Relaxed structures from a DFT study of Se on N's site at the threading mixed (a+c) dislocation in GaN (P63mc)

They can include metastable forms and reference structures, such as a clean host or a free molecule. Learned potentials proposed many of the starting structures, and made any amorphous part.

The defect in the dipole's cell (Ga336N335Se, net moment 1 μB), relaxed in r2SCAN:
672
Lattice="19.2073 -19.3712 2.4399 18.9034 19.3712 -3.2153 0 0 10.3674" pbc="T T T"
N 21.72 9.212 -1.759
N 16.987 11.989 -1.813
N 23.355 11.99 -1.768
N 20.196 11.979 -1.716
Ga 13.699 10.128 -1.576
N 15.659 14.829 -1.6
N 18.824 14.764 -1.568
N 21.975 14.758 -1.589
Ga 28.042 7.446 -1.502
Ga 26.456 10.159 -1.361
N 20.68 17.54 -1.365
N 17.519 17.585 -1.325
Ga 24.915 7.421 -1.197
Ga 16.909 10.11 -1.248
Ga 23.31 10.154 -1.161
Ga 15.389 12.935 -1.225
Ga 24.954 12.912 -1.163
Ga 26.619 4.714 -1.13
Ga 18.552 7.347 -1.134
Ga 21.761 7.386 -1.079
Ga 20.129 10.128 -1.122
Ga 18.611 12.894 -1.064
Ga 21.801 12.903 -1.05
Ga 20.331 4.613 -0.921
Ga 23.505 4.649 -0.947
Ga 17.29 15.708 -0.859
Ga 20.433 15.676 -0.867
Ga 28.593 2.084 -0.804
Ga 22.286 1.869 -0.658
Ga 25.44 1.922 -0.723
Ga 32.215 1.279 -0.562
Ga 19.129 1.827 -0.642
Ga 19.145 18.466 -0.631
Ga 30.335 -0.525 -0.492
Ga 35.406 1.051 -0.542
Ga 27.305 -0.774 -0.41
N 32.57 4.789 -0.352
N 7.087 4.633 -0.281
Ga 12.852 0.539 -0.13
Ga 34.176 3.803 -0.077
N 10.361 4.569 -0.118
N 8.855 7.374 -0.089
Ga 29.209 -3.4 0.032
Ga 9.894 0.841 0.037
N 10.51 10.164 0.034
Ga 3.599 0.925 0.088
Ga 6.754 0.913 0.058
N 12.12 7.309 0.202
Ga 16.774 -3.798 0.302
Ga 5.455 3.695 0.275
Ga 8.663 3.662 0.333
N 29.553 4.799 0.274
N 13.727 4.4 0.4
Ga 7.204 6.459 0.441
N 27.979 7.47 0.438
N 13.74 10.134 0.402
Ga 11.934 3.571 0.555
Ga 10.427 6.404 0.625
N 15.336 7.271 0.589
N 26.408 10.182 0.583
Ga 31.303 -6.478 0.722
N 12.2 -4.776 0.726
Ga 31.189 4.09 0.733
N 24.892 7.417 0.749
N 16.927 10.121 0.72
N 15.402 12.967 0.741
Ga 15.389 -6.587 0.827
N 26.593 4.689 0.811
N 18.568 7.331 0.83
Ga 12.078 9.187 0.838
N 20.124 10.136 0.835
N 23.284 10.166 0.789
N 24.905 12.946 0.786
N 10.644 -7.441 0.89
N 17.125 4.503 0.919
Ga 29.605 6.606 0.892
N 21.761 7.376 0.875
N 18.594 12.92 0.896
N 21.767 12.93 0.903
N 20.356 4.584 1.039
N 23.516 4.626 1.003
Ga 13.677 6.282 1.01
Ga 13.84 -9.271 1.076
N 28.645 2.007 1.148
Ga 28.02 9.272 1.069
Ga 13.752 11.979 1.071
N 17.193 15.739 1.093
N 20.368 15.712 1.086
N 7.559 -7.392 1.249
Ga 13.84 -4.06 1.182
N 33.598 -1.566 1.195
N 25.474 1.885 1.235
Ga 15.291 9.152 1.197
Ga 12.275 -6.586 1.337
N 9.237 -4.671 1.277
N 16.002 1.641 1.338
N 19.155 1.784 1.316
N 22.314 1.839 1.298
Ga 26.502 6.531 1.316
N 19.083 18.504 1.322
N 30.315 -0.538 1.432
N 35.405 1.072 1.415
N 32.253 1.336 1.379
Ga 28.194 3.836 1.405
Ga 16.957 6.394 1.404
Ga 18.519 9.196 1.425
Ga 24.884 9.246 1.352
Ga 16.959 11.975 1.413
Ga 10.692 -9.243 1.506
N 6.188 -4.612 1.52
Ga 33.415 -3.434 1.492
N 27.321 -0.82 1.536
Ga 23.371 6.48 1.52
Ga 21.724 9.223 1.472
Ga 20.178 11.974 1.512
Ga 23.355 11.989 1.467
N 11.209 -1.989 1.565
N 21.05 -0.959 1.625
N 24.2 -0.916 1.574
Ga 15.592 3.514 1.571
Ga 20.191 6.45 1.55
Ga 21.941 14.746 1.642
Ga 15.532 14.801 1.585
N 8.078 -1.852 1.699
N 14.757 -1.364 1.694
N 17.884 -1.052 1.702
Ga 18.803 3.654 1.732
Ga 25.129 3.739 1.668
Ga 18.762 14.745 1.655
Ga 9.171 -6.507 1.79
N 4.929 -1.832 1.794
N 12.831 0.568 1.799
Ga 21.989 3.701 1.754
Ga 10.838 -3.825 1.855
N 22.966 -3.707 1.882
N 26.118 -3.669 1.86
N 29.259 -3.5 1.936
Ga 35.242 -0.791 1.889
N 34.146 3.876 1.856
Ga 20.643 17.521 1.863
Ga 17.481 17.551 1.907
N 19.835 -3.746 1.987
Ga 32.124 -0.575 1.973
N 3.619 0.945 2.043
N 6.775 0.939 2.011
N 9.908 0.881 1.988
Ga 23.948 0.956 2.006
Ga 27.132 1.051 1.952
Ga 30.359 1.468 2.032
N 23.083 -14.723 2.136
N 24.784 -6.468 2.102
Ga 17.657 0.834 2.086
Ga 20.789 0.914 2.05
N 19.922 -14.705 2.217
N 24.825 -11.977 2.236
N 23.255 -9.232 2.229
N 21.598 -6.489 2.151
N 28.026 -6.427 2.209
N 16.75 -3.881 2.237
Ga 7.788 -3.709 2.153
Ga 14.652 0.578 2.24
Ga 33.864 2.025 2.183
N 5.474 3.715 2.232
N 21.631 -11.978 2.268
N 20.082 -9.248 2.346
N 26.47 -9.216 2.269
Ga 4.671 -3.691 2.291
Ga 22.679 -1.837 2.331
Ga 25.835 -1.787 2.289
Ga 28.989 -1.645 2.261
N 8.692 3.695 2.295
N 16.794 -14.647 2.418
N 18.474 -11.965 2.442
N 18.456 -6.538 2.354
Ga 19.53 -1.881 2.41
Ga 12.881 -1.403 2.403
Ga 9.72 -1.003 2.394
N 7.216 6.466 2.399
Ga 16.38 -2.034 2.519
Ga 3.389 -0.918 2.536
Ga 6.548 -0.929 2.475
N 11.969 3.596 2.513
N 31.066 3.761 2.545
Ga 19.652 -18.43 2.587
N 16.928 -9.256 2.617
Ga 21.445 -4.625 2.646
Ga 24.586 -4.591 2.585
Ga 27.792 -4.509 2.61
N 10.461 6.419 2.592
N 31.368 -6.406 2.676
Ga 11.571 1.7 2.715
Ga 8.399 1.816 2.734
Ga 5.232 1.85 2.735
Ga 21.493 -15.674 2.752
N 15.333 -11.933 2.766
Ga 23.211 -7.378 2.798
Ga 26.409 -7.341 2.823
N 15.329 -6.558 2.765
Ga 18.363 -4.685 2.836
Ga 2.075 1.855 2.777
N 29.543 6.538 2.83
N 12.11 9.179 2.814
Ga 18.362 -15.644 2.88
Ga 23.222 -12.907 2.852
Ga 21.686 -10.153 2.924
Ga 24.859 -10.133 2.88
Ga 20.07 -7.412 2.928
Ga 7.101 4.602 2.943
Ga 32.672 4.687 2.896
Ga 20.067 -12.907 2.954
Ga 28.065 -10.138 2.991
N 13.781 -9.24 3.015
N 13.718 -3.773 2.999
N 13.738 6.292 2.989
N 27.97 9.24 3.009
N 13.728 12.035 3.026
Ga 18.544 -10.159 3.117
Ga 29.629 -7.321 3.057
Ga 10.364 4.525 3.096
Ga 8.829 7.343 3.132
Ga 16.939 -12.876 3.198
N 12.201 -11.894 3.211
Ga 16.956 -7.44 3.227
N 15.315 9.165 3.169
N 12.21 -6.527 3.276
Ga 15.305 -4.721 3.32
N 28.098 3.738 3.345
N 26.448 6.485 3.26
N 24.855 9.229 3.298
Ga 10.429 10.1 3.267
N 10.634 -9.208 3.447
Ga 31.528 -4.616 3.443
N 33.172 -3.563 3.409
N 16.981 6.38 3.37
Ga 12.079 7.285 3.413
N 18.528 9.201 3.386
N 21.716 9.215 3.425
N 16.96 12.011 3.38
N 23.351 11.992 3.416
Ga 15.408 -10.141 3.454
N 15.537 3.521 3.512
Ga 29.696 4.743 3.52
N 20.179 6.43 3.507
N 23.337 6.449 3.47
N 20.186 11.985 3.469
Ga 13.829 -12.796 3.613
N 25.065 3.685 3.614
Ga 13.758 4.415 3.635
Ga 13.679 10.145 3.631
N 18.792 14.773 3.61
N 21.963 14.76 3.593
N 15.551 14.898 3.552
Ga 13.834 -7.446 3.671
N 9.107 -6.464 3.733
N 18.762 3.624 3.69
N 21.94 3.66 3.707
Ga 28.041 7.446 3.682
N 10.737 -3.737 3.79
N 35.15 -0.807 3.828
Ga 15.298 7.286 3.802
Ga 26.454 10.159 3.823
N 20.673 17.543 3.817
Ga 12.263 -10.107 3.878
N 32.105 -0.603 3.903
N 27.072 0.986 3.912
Ga 16.897 10.124 3.934
Ga 15.355 12.994 3.949
N 17.511 17.592 3.861
Ga 12.35 -4.728 3.973
N 17.609 0.792 4.035
N 20.735 0.866 4.003
N 23.887 0.904 3.962
N 30.293 1.326 3.971
Ga 18.548 7.353 4.05
Ga 24.914 7.421 3.987
Ga 23.307 10.155 4.022
Ga 24.952 12.913 4.021
Ga 10.71 -7.419 4.135
N 7.715 -3.657 4.097
N 33.85 2.085 4.13
Ga 17.08 4.556 4.133
Ga 26.619 4.712 4.053
Ga 21.759 7.387 4.105
Ga 20.124 10.132 4.061
Ga 18.599 12.904 4.122
Ga 21.795 12.906 4.134
N 4.607 -3.648 4.241
N 25.779 -1.841 4.247
N 28.93 -1.735 4.219
N 14.613 0.551 4.173
Ga 23.505 4.648 4.237
N 22.622 -1.888 4.285
N 12.824 -1.324 4.338
Ga 20.329 4.615 4.263
Ga 17.24 15.715 4.309
Ga 20.418 15.679 4.311
N 19.475 -1.937 4.364
Ga 33.503 -1.723 4.402
N 6.485 -0.881 4.429
N 9.658 -0.948 4.352
Ga 28.593 2.076 4.381
N 19.663 -18.409 4.543
Ga 7.584 -7.39 4.491
Ga 9.265 -4.694 4.523
N 24.525 -4.637 4.541
N 16.374 -2.115 4.468
N 3.329 -0.876 4.488
Ga 19.128 1.828 4.541
Ga 22.284 1.87 4.525
Ga 25.441 1.918 4.461
N 21.38 -4.671 4.596
N 27.673 -4.601 4.566
Ga 35.364 0.995 4.636
Ga 32.209 1.246 4.622
Ga 15.979 1.719 4.561
Ga 19.14 18.468 4.555
N 21.504 -15.656 4.705
Ga 30.313 -0.546 4.7
N 11.506 1.788 4.672
N 2.022 1.894 4.729
N 5.187 1.891 4.688
N 8.358 1.867 4.69
N 18.358 -15.622 4.828
N 23.224 -12.897 4.805
N 24.851 -10.14 4.836
N 23.174 -7.402 4.752
N 26.382 -7.378 4.784
N 18.278 -4.746 4.779
Ga 6.175 -4.625 4.757
Ga 11.155 -2.074 4.801
Ga 24.175 -0.882 4.802
Ga 27.302 -0.797 4.771
N 32.572 4.783 4.831
N 20.052 -12.896 4.903
N 21.663 -10.157 4.873
N 20.016 -7.436 4.875
Ga 8.044 -1.883 4.927
Ga 14.727 -1.282 4.933
Ga 17.863 -0.991 4.925
Ga 21.026 -0.921 4.853
N 7.085 4.633 4.904
N 28.06 -10.172 4.955
N 29.581 -7.448 4.999
Ga 4.897 -1.852 5.023
N 16.906 -12.858 5.138
N 18.503 -10.164 5.061
N 30.75 -4.707 5.109
Ga 22.934 -3.676 5.114
Ga 26.071 -3.637 5.095
Ga 29.171 -3.541 5.092
Ga 12.851 0.54 5.054
Ga 34.173 3.785 5.104
N 10.361 4.573 5.067
N 8.853 7.377 5.099
N 16.882 -7.474 5.169
Ga 19.819 -3.708 5.222
Ga 9.893 0.842 5.221
Ga 6.75 0.913 5.242
N 10.495 10.179 5.238
Ga 18.137 -17.476 5.31
Ga 24.753 -6.442 5.327
N 15.183 -4.815 5.257
Ga 3.592 0.924 5.273
Ga 23.114 -14.752 5.366
N 15.349 -10.162 5.394
Ga 21.592 -6.464 5.383
Ga 27.954 -6.406 5.42
N 12.121 7.322 5.387
Ga 19.968 -14.744 5.455
Ga 21.657 -11.99 5.503
Ga 24.829 -11.988 5.463
Ga 23.255 -9.222 5.46
Ga 26.444 -9.215 5.491
Ga 16.77 -3.797 5.486
Ga 5.452 3.695 5.46
Ga 8.662 3.663 5.517
N 29.555 4.797 5.458
N 13.759 -12.843 5.552
Ga 20.105 -9.24 5.583
N 13.757 -7.483 5.611
Ga 18.475 -6.511 5.595
N 13.727 4.407 5.585
Ga 7.204 6.46 5.627
N 27.98 7.468 5.621
N 13.718 10.21 5.598
Ga 16.863 -14.699 5.66
Ga 18.523 -11.984 5.682
Ga 31.148 -6.567 5.747
Ga 11.934 3.575 5.739
N 12.199 -10.139 5.816
Ga 10.428 6.412 5.809
N 15.328 7.292 5.774
N 26.409 10.181 5.767
Ga 16.975 -9.267 5.86
N 12.198 -4.776 5.91
Ga 31.192 4.085 5.916
N 24.893 7.416 5.933
N 16.924 10.13 5.899
N 15.399 13.014 5.924
Ga 15.397 -11.971 6.008
Ga 15.387 -6.587 6.011
N 26.594 4.688 5.995
N 18.566 7.335 6.012
Ga 12.077 9.212 6.019
N 20.124 10.133 6.018
N 23.285 10.164 5.972
N 24.907 12.945 5.969
N 10.642 -7.441 6.074
N 17.122 4.51 6.102
Ga 29.606 6.604 6.076
N 21.761 7.375 6.058
N 18.598 12.919 6.082
N 21.77 12.928 6.087
N 20.356 4.585 6.222
N 23.516 4.625 6.187
Ga 13.675 6.291 6.194
Ga 13.658 12.134 6.216
Ga 13.838 -9.271 6.26
N 33.576 -1.587 6.339
N 28.648 2.007 6.332
Ga 28.021 9.27 6.252
N 20.411 15.716 6.265
N 17.312 15.753 6.267
N 7.557 -7.392 6.433
Ga 13.838 -4.061 6.366
N 25.476 1.883 6.418
Ga 15.274 9.187 6.373
Ga 12.269 -11.934 6.455
Ga 12.273 -6.586 6.521
N 9.234 -4.67 6.461
N 16.002 1.643 6.522
N 19.154 1.785 6.5
N 22.315 1.839 6.482
Ga 26.503 6.53 6.5
Ga 24.885 9.245 6.536
N 19.117 18.516 6.507
N 30.323 -0.536 6.624
N 35.397 1.075 6.586
N 32.251 1.344 6.558
Ga 28.196 3.836 6.588
Ga 16.951 6.404 6.586
Ga 18.516 9.199 6.607
Ga 16.948 11.977 6.585
Ga 23.358 11.986 6.65
Ga 10.691 -9.243 6.69
N 6.183 -4.611 6.703
N 11.208 -1.988 6.749
N 27.324 -0.826 6.718
Ga 20.189 6.451 6.733
Ga 23.371 6.479 6.703
Ga 21.724 9.221 6.655
Ga 20.181 11.968 6.694
N 21.051 -0.959 6.809
N 24.202 -0.916 6.757
Ga 15.593 3.516 6.755
Ga 18.828 14.743 6.838
Ga 21.966 14.743 6.826
Ga 15.701 14.788 6.817
Ga 33.306 -3.421 6.923
N 8.076 -1.851 6.882
N 14.757 -1.364 6.878
N 17.884 -1.052 6.886
Ga 18.802 3.656 6.915
Ga 21.989 3.701 6.938
Ga 25.13 3.738 6.851
Ga 9.169 -6.507 6.974
Ga 10.836 -3.824 7.039
N 4.926 -1.831 6.977
Ga 35.217 -0.795 7.05
N 12.831 0.569 6.982
N 34.147 3.877 7.037
Ga 20.664 17.522 7.046
Ga 31.071 -4.277 7.093
N 22.97 -3.707 7.068
N 26.135 -3.664 7.056
N 29.253 -3.496 7.052
Ga 27.134 1.051 7.132
Ga 17.517 17.567 7.079
N 19.837 -3.746 7.171
Ga 32.138 -0.576 7.15
N 3.617 0.947 7.226
N 6.774 0.94 7.195
N 9.907 0.882 7.172
Ga 20.789 0.915 7.234
Ga 23.949 0.956 7.19
Ga 30.367 1.477 7.219
N 18.074 -17.445 7.259
N 23.079 -14.726 7.32
N 21.596 -6.489 7.335
N 24.779 -6.466 7.285
Ga 7.785 -3.709 7.335
Ga 17.657 0.835 7.27
N 19.912 -14.715 7.402
N 24.823 -11.977 7.421
N 23.253 -9.232 7.414
N 28.009 -6.41 7.388
N 16.75 -3.881 7.421
Ga 28.989 -1.626 7.427
Ga 14.652 0.579 7.423
Ga 33.866 2.026 7.368
N 5.477 3.719 7.416
N 21.628 -11.982 7.453
N 20.081 -9.25 7.53
N 26.467 -9.213 7.453
N 18.455 -6.539 7.538
Ga 4.665 -3.69 7.473
Ga 22.68 -1.836 7.516
Ga 25.835 -1.783 7.478
N 8.693 3.698 7.479
N 16.788 -14.656 7.601
N 18.472 -11.969 7.626
Ga 19.53 -1.881 7.594
Ga 12.881 -1.401 7.587
Ga 9.719 -1.002 7.577
N 7.226 6.48 7.585
N 31.244 -6.316 7.687
Ga 16.38 -2.034 7.703
Ga 3.386 -0.917 7.718
Ga 6.546 -0.928 7.658
N 11.969 3.598 7.697
N 31.067 3.764 7.729
Ga 19.637 -18.44 7.773
N 16.928 -9.257 7.801
Ga 21.447 -4.625 7.831
Ga 24.593 -4.59 7.768
Ga 27.797 -4.51 7.809
N 10.464 6.425 7.775
Ga 21.488 -15.678 7.936
N 15.333 -11.936 7.949
N 15.329 -6.559 7.949
Ga 11.57 1.701 7.898
Ga 8.398 1.818 7.918
Ga 5.233 1.853 7.918
Ga 23.221 -12.909 8.036
Ga 23.21 -7.377 7.982
Ga 26.408 -7.337 8.004
Ga 18.364 -4.685 8.02
Ga 2.074 1.857 7.96
N 29.544 6.539 8.013
N 12.123 9.182 7.992
Ga 18.35 -15.663 8.062
Ga 20.063 -12.914 8.138
Ga 21.685 -10.155 8.107
Ga 24.858 -10.132 8.063
Ga 20.069 -7.413 8.112
Ga 7.104 4.61 8.126
Ga 32.673 4.688 8.08
Ga 28.062 -10.13 8.182
N 13.782 -9.241 8.199
Ga 29.653 -7.271 8.228
N 13.719 -3.774 8.183
N 13.739 6.292 8.173
N 27.971 9.24 8.192
N 13.772 12.017 8.217
Ga 18.543 -10.162 8.301
Ga 10.364 4.529 8.279
Ga 8.842 7.365 8.315
N 15.332 9.154 8.345
Ga 16.938 -12.883 8.381
N 12.202 -11.897 8.395
Ga 16.956 -7.441 8.411
N 26.448 6.486 8.443
Ga 10.472 10.155 8.437
N 12.211 -6.528 8.459
Ga 15.306 -4.721 8.504
N 28.099 3.743 8.527
N 24.857 9.229 8.482
Ga 15.408 -10.143 8.637
N 10.636 -9.209 8.631
N 16.986 6.376 8.552
Ga 12.08 7.289 8.595
N 18.537 9.193 8.568
N 33.752 -3.222 8.749
N 15.538 3.521 8.696
Ga 29.697 4.746 8.704
N 20.182 6.427 8.69
N 23.339 6.448 8.653
Ga 13.83 -12.801 8.796
N 25.065 3.687 8.797
Ga 13.757 4.414 8.817
Ga 13.835 -7.447 8.855
N 9.109 -6.465 8.917
N 18.764 3.622 8.874
N 21.941 3.659 8.891
N 10.74 -3.738 8.973
N 35.246 -0.701 9.001
Ga 15.303 7.28 8.982
Ga 12.264 -10.109 9.061
N 32.14 -0.56 9.088
N 23.889 0.904 9.146
N 27.07 0.997 9.091
Ga 12.352 -4.73 9.156
N 17.61 0.792 9.219
N 20.737 0.864 9.187
N 30.298 1.346 9.156
Ga 10.711 -7.42 9.319
N 7.721 -3.658 9.28
N 33.864 2.107 9.32
Ga 17.082 4.554 9.316
N 4.623 -3.648 9.422
N 25.792 -1.835 9.433
N 28.933 -1.692 9.384
N 14.614 0.55 9.356
N 19.479 -1.937 9.548
N 22.629 -1.888 9.469
N 12.825 -1.325 9.521
N 9.661 -0.949 9.536
Ga 33.627 -1.546 9.627
N 6.491 -0.88 9.612
N 19.661 -18.407 9.726
Ga 7.586 -7.392 9.674
Ga 9.269 -4.695 9.706
N 24.561 -4.632 9.723
N 16.377 -2.115 9.652
N 3.344 -0.873 9.671
Ga 15.98 1.718 9.745
N 21.394 -4.669 9.78
N 27.797 -4.557 9.77
N 21.505 -15.654 9.888
N 23.19 -7.395 9.936
Ga 6.185 -4.627 9.94
N 11.507 1.787 9.855
N 2.034 1.9 9.912
N 5.192 1.893 9.871
N 8.36 1.866 9.873
N 18.357 -15.621 10.008
N 23.229 -12.892 9.989
N 24.864 -10.129 10.021
N 26.423 -7.352 9.97
N 18.284 -4.745 9.963
Ga 11.157 -2.075 9.984
Ga 21.03 -0.922 10.037
Ga 24.181 -0.882 9.989
N 20.054 -12.895 10.086
N 21.669 -10.153 10.057
N 28.088 -10.133 10.145
N 20.022 -7.434 10.058
Ga 8.049 -1.884 10.11
Ga 14.729 -1.283 10.116
Ga 17.866 -0.992 10.109
N 18.506 -10.162 10.245
N 29.711 -7.321 10.223
Ga 4.906 -1.852 10.207
N 16.907 -12.857 10.322
Se 31.597 -4.208 10.26
Ga 22.953 -3.676 10.297
Ga 26.111 -3.63 10.278
N 16.886 -7.474 10.352
N 15.186 -4.815 10.44
Ga 19.827 -3.708 10.405
Ga 18.131 -17.477 10.487
Ga 23.116 -14.748 10.55
Ga 24.773 -6.437 10.512
Ga 19.967 -14.743 10.637
Ga 24.834 -11.98 10.647
N 15.351 -10.161 10.578
Ga 23.262 -9.218 10.644
Ga 21.6 -6.463 10.567
Ga 28.006 -6.383 10.617
N 13.761 -12.842 10.735
Ga 21.659 -11.988 10.686
Ga 26.458 -9.198 10.677
Ga 16.864 -14.699 10.843
Ga 20.109 -9.239 10.767
N 13.759 -7.483 10.794
Ga 18.479 -6.51 10.778
Ga 18.525 -11.983 10.865
N 12.2 -10.139 11
Ga 16.977 -9.266 11.043
Ga 15.398 -11.971 11.191
Ga 12.271 -11.933 11.638
N 18.105 -17.412 12.44
